According to HISS, interstitial molecular O2 in amorphous In-Ga-Zn-O with In:Ga:Zn of 3:1:2 (at a site beside a void where it rests at charge 0 as a triplet O2 molecule, with O bonded to no metal, and O bonded to no metal) (remark: a learned potential made the glass; not checked against measurements, and a related check on crystals missed; one site in one model; includes a lasting rearrangement of the glass) has a (0/2−) defect level below the bottom of the conduction band of 0.73 eV and a (−/2−) defect level below the bottom of the conduction band of 1.14 eV.

According to LC-ωPBE-D3(BJ)/SMD//B3LYP-D4, the silicon nitride wet-etch step in which two HF molecules cleave the Si-N bond of the model cluster Si(OH)3-NHSiH3 in water (3 further explicit waters, etchant at 1 mol/L, its parts already together, associative path) (remark: this method missed its lab check; the change with temperature is unreliable; ωB97M-V's Si-N barriers are far below those from measured etch rates) has a log10 k (Eyring, per bond, k in s⁻¹, 80 °C, 1 M preassociated etchant) of 5.6.

At the r2SCAN meta-GGA level, Al diffusion by exchange with a vacancy in zirconium nitride ZrN in Fm-3m, #225 (on Zr's site, paired with a vacancy of Zr) (remark: this method missed its lab check) shows an extrinsic diffusion activation energy (fixed vacancy concentration) of 3.72 eV.

According to ωB97M-V/SMD//B3LYP-D4, the breaking of the Si-Ge bond in a cluster model of SiGe, SiH(GeH3)F-GeH3, on reaction with HF2⁻ in the aqueous phase (3 further explicit waters, etchant at 1 mol/L, associative path) (remark: this method missed its lab check) has a free energy of the pre-reaction complex with respect to the isolated reactants at 25 °C of 19.7 kJ mol⁻¹, a Gibbs free energy of the first intermediate (adduct) relative to the separated reactants at 25 °C of 13.6 kJ mol⁻¹, a Gibbs free energy of the second intermediate (bond cleaved, new group on the central atom) relative to the separated reactants at 25 °C of 39.0 kJ mol⁻¹, a ΔG(TS3) vs. separated reactants (Si–F formation, H transfer, 25 °C) of 40.9 kJ mol⁻¹, a free energy of the third intermediate, with the bond cleaved and a new group attached to the centre, with respect to the isolated reactants at 25 °C of 29.8 kJ mol⁻¹ and a Gibbs energy ΔG of the 2-fold H-transfer transition state TS4 referenced to the separate reactants at 25 °C of 30.7 kJ mol⁻¹.

At the r2SCAN+rVV10 on r2SCAN geometries level, antimony interstitial in amorphous InGaZnO4 (charge +5, Fermi level at mid-gap, mean over cells' lowest sites) (remark: not checked against measurements; a learned potential made the glass) shows a solution energy relative to bulk Sb of -1.99 eV and an incorporation energy relative to an isolated Sb atom of -4.78 eV.

At the rev-vdW-DF2//r2SCAN+rVV10 level, the reaction MoCl5 → MoCl4* + Cl* at a full inhibitor layer of 2,2,6,6-tetramethyl-3,5-heptanedione (enol) (bound by Hthd → C11H19O2* + ½ H2; 1.3 per nm²), less one molecule per cell, on pristine W(110) (1.48 nm² cell) (remark: not checked against measurements; other bonds change too) shows a ΔE, separated reactants → adsorbed products of -7.10 eV.

According to r2SCAN meta-GGA, oxygen vacancy (V_O) in the vicinity of the HfO2/Si(001) interface (6.6 Å into the amorphous HfO2 from interface 2, the lower (001) face of Si against HfO2, at a site bonded to 3 Hf) (remark: one site in one model; one charge is only metastable; a lower structure may be missing; the same calculation in HSE06 missed its lab check) has an energy of the +2/+1 charge transition level above the valence-band maximum of silicon of 1.07 eV and an energy of the +2/0 charge transition level above the valence-band maximum of silicon of 1.01 eV.

According to r2SCAN+rVV10, the band of the O-H stretch of weakly hydrogen-bonded OH bonded to Si (one mode per cell) at the reacting site after the step O-H* + SiMe3(NMe2) → O-SiMe3* + HNMe2 on OH/4H-SiC(0001) (1 ML, Si on-top sites) (1.0 nm² cell) (remark: an idealized termination; the product may have lower forms) has a mean bond distance of the stretching bonds of 0.968 angstrom, a bond-projected interatomic force constant in Cartesian coordinates of 46.3 eV/Å² and a dHB(H···O) of 2.27 angstrom.

At the r2SCAN ΔSCF on r2SCAN+rVV10 geometries level, a surface Hf atom (bonded to 6 O, and to O of the adsorbate; 1.8 Å below the adsorbate-free surface's top heavy atom; one of 2 alike) beside reacted MeSO3H (split into CH3O3S (on Hf) and H (on O)) on monoclinic HfO2(-111) hydroxylated to 2.3 bridged and 2.3 terminal OH groups/nm² (coverage 0.76 per nm²) (remark: its lab check passed, but had no case like this; its calibration, in a metal, may not carry over; other products may be lower; less sure for a transition metal in a compound) shows a binding energy Eb of the hafnium 4f7/2 level with respect to the vacuum level of the surface without adsorbates (calibrated to one measured line) of 21.46 eV.

According to HSE06 ΔSCF on r2SCAN geometries, a Zn atom (with a share of the trapped electrons; neighbours O at 2.01, 2.01 and 2.06 Å; nearest metal Ga at 2.51 Å; 1.76 Å from the defect) at an O vacancy (charge 0; the missing O was bonded to 1 In, 2 Ga and 1 Zn; nearest metals Ga at 1.7 Å, Zn at 1.8 Å, In at 2.4 Å, Ga at 2.5 Å and Ga at 3.4 Å) in a-InGaZnO4 (low density, 5.53 g/cc) (remark: not checked against measurements; a learned potential made the glass) has a Zn 2p core-level binding energy shift relative to the Zn average in the defect-free film of -0.24 eV.

According to r2SCAN+rVV10 with PBEsol's Born charges and ε∞, perovskite-phase SmScO3 (stress-free, space group Pnma, pseudocubic axes a ≤ b ≤ c, single domain at 0 K and fixed strain) (remark: not checked against measurements) has an a-axis relative permittivity between −1 and +1 MV/cm of 24.7, a field-induced polarization along a at 1 MV/cm of 2.10 μC/cm² and an energy storage density at 1 MV/cm along the a axis of 1.04 J/cm³.

At the ωB97M-V//PBE0-D3(BJ) level, the gas-phase reaction Sn(NiPr2)4 → SnH(NiPr2)3 + iPrN=CMe2 (remark: not checked against measurements) shows an enthalpy of activation at 298 K (one step) of 246.5 kJ mol⁻¹, a Gibbs activation energy of the one-step reaction at 298 K and 1 bar of 247 kJ mol⁻¹, a Gibbs activation energy of the one-step reaction at 500 K and 1 bar of 247 kJ mol⁻¹ and a Gibbs activation energy of the one-step reaction at 700 K and 1 bar of 247 kJ mol⁻¹.

According to r2SCAN meta-GGA, Rh on Zn's site in wurtzite ZnO in P63mc (net spin 2 μB at charge +1 and 3 μB at charge 0) (remark: one vibration describes it poorly; such values missed their lab check) has an effective phonon energy at charge +1, +1/0 configuration coordinate of 36 meV and an effective phonon energy at charge 0, +1/0 configuration coordinate of 38 meV.

At the r2SCAN-D4//ωB97X-D3(BJ) level, the gas-phase ion-pair formation e⁻ + IrMeF3 → IrF3⁻ + CH3⁺ + e⁻ (remark: not checked against measurements; a ground state's spin is unsure) shows a reaction threshold energy from thermochemistry at 0 K of 9.69 eV.

At the r2SCAN+rVV10 level, single Ir atom on free-standing monolayer 1H-WS2 with a single W vacancy (at the transition state for passing through) (remark: a lower path may be missing) shows a distance from the sheet's mid-plane of 0.27 angstrom, a q_Bader(Ir) of 0.32 e, a μ_Ir (Hirshfeld) of 0.10 μB, a M_tot of 1 μB, a shortest Ir-S distance of 2.25 angstrom and a shortest Ir-W distance of 2.96 angstrom.

According to LC-ωPBE-D3(BJ)/SMD//B3LYP-D4, the aqueous cleavage of the Si-Si bond of SiH-Si across the dimer of a nine-atom cage cut from Si(100) and capped with H (a cluster model of silicon) by HF (3 further explicit waters, etchant at 1 mol/L, direct path with no adduct) (remark: this method missed its lab check; rough, as its top isn't a saddle) has an effective activation Gibbs energy at 25 °C (maximum rise above the lowest preceding minimum, reactants included) of 115.8 kJ mol⁻¹ and a decadic logarithm of the Eyring–Polanyi rate per bond in s⁻¹ at 25 °C with etchant at 1 mol dm⁻³ of -7.5.

According to r2SCAN meta-GGA, an O atom (neighbours Zn at 1.93 Å (which has 4 O), Zn at 1.96 Å (4 O), In at 2.05 Å (6 O); 2.9 Å from the defect) at interstitial H (charge -1; as H on metal; nearest metals In at 1.8 Å, Ga at 2.7 Å, In at 2.9 Å, Ga at 3.3 Å and Ga at 3.7 Å) in a-In–Ga–Zn–O with cation ratio In:Ga:Zn = 2:2:1 (remark: such values missed their lab check; a learned potential made the glass; usually not the lowest form at this charge; includes a lasting rearrangement of the glass) has a ¹⁷O NMR quadrupolar coupling parameter C_Q of 4.50 MHz and a η (EFG) of 0.43.

According to scalar-relativistic r2SCAN, a pair of neutral Ti and Zr atoms in vacuum (lowest electronic state found, the interaction energy over the bare nuclei's repulsion) (remark: not checked against measurements; r2SCAN's free Ti atom has a configuration that isn't the lowest in CCSD(T); r2SCAN's free Zr atom has a configuration that isn't the lowest in CCSD(T)) has a screening function at r = 1.5 Å of 0.000892, a screening function at r = 1.6 Å of 0.000395, a screening function at r = 1.8 Å of -0.000123 and a screening function at r = 2 Å of -0.000315.

According to r2SCAN on HSE06 geometries, the complex formed by an O monovacancy and a Cl atom occupying an O lattice site in baddeleyite (ZrO2) (charge -2, spin 1/2, on the O site with 4 Zr at a mean 2.21 Å and the O site with 3 Zr at a mean 2.09 Å, about C1 symmetry, nucleus: Zr with 7 O at 2.05 to 2.40 Å, 5.65 Å from the atom with the most spin) (remark: hardly checked against measurements for such a metal; the orbital term is left out, and may be large; the isotropic part lacks core polarization; in a test radical the isotropic part was over 25% off the all-electron value) has an anisotropic component (A∥ − A_iso)/2 of the ⁹¹Zr hyperfine tensor of 0.68 MHz.

At the r2SCAN meta-GGA level, a free-standing 0.68 nm thick (110) film of Ir in Fm-3m (5 atomic layers, with 9.5 H atoms/nm² adsorbed in an ordered layer on the top face, 300 K, current along [1-10]) (remark: not checked against measurements; magnetic here, unlike the bulk, perhaps spuriously; functionals differ widely on its moments) shows a conductance per unit width in the ballistic limit (Fermi energy shifted by -0.2 eV) of 12.6 G₀/nm, a conductance per unit width in the ballistic limit (Fermi energy shifted by -0.1 eV) of 13.1 G₀/nm, a conductance per unit width in the ballistic limit (Fermi energy shifted by +0.1 eV) of 14.2 G₀/nm and a conductance per unit width in the ballistic limit (Fermi energy shifted by +0.2 eV) of 14.4 G₀/nm.

According to DD-PBE0 on HSE06 geometries, Pt on Si's site in β-Si3N4 in P63/m (charge +1, spin 1/2, about Cs symmetry, nucleus: Si with 4 N at 1.72 to 1.75 Å, 2.98 Å from the atom with the most spin, mean of 2 alike) has a spin density integrated over the atom's Voronoi cell of 0.003 electrons.

According to RPBE on r2SCAN geometries, the coherent twin interface on the (111) plane in Pd in Fm-3m, #225 (under 2% tensile biaxial strain in the plane) (remark: not checked against measurements) has a fault energy per unit area of 68.9 mJ/m².

According to LAK on r2SCAN geometries, an In atom (bonded to 5 O at 2.08 to 2.25 Å) in amorphous In-Zn oxide (In:Zn = 2:1) (defect-free, quenched sample 2) (remark: such values missed their lab check, which had only other elements; a learned potential made the glass) has a C_Q(¹¹⁵In) of 191 MHz.

At the r2SCAN-D4//ωB97X-D3(BJ) level, gaseous SiMe2I (name: iododimethylsilicon) (remark: not checked against measurements) shows an IE_v of 7.64 eV, a first adiabatic ionization energy of 6.71 eV, a VEA of 0.79 eV, an adiabatic EA of 1.60 eV and an E(neutral) − E(anion) at the anion's equilibrium geometry of 2.21 eV.